With r2SCAN+rVV10, we obtain for ClGdH2 (No. 166) an electron mass (in the ab plane) of 2.8 m_e and an electron mass (along c) of 49 m_e.
With r2SCAN+U, we obtain for Fe2O8Rb7 (No. 14) an electron mass (along b) of 13 m_e and an electron mass (along a) of 18 m_e.
Calculations on Na3CrNp2S6 (C2/m) with DFT (r2SCAN) yield an electron mass (at 13° from [101]) of 1.1 m_e, an electron mass (along b) of 3.1 m_e and an electron mass (at 12° from [10−1]) of 3.5 m_e.
Calculations on Sr2LuSbO6 (R-3) with DFT (r2SCAN) yield an electron mass (in the ab plane) of 0.42 m_e and an electron mass (along c) of 0.39 m_e.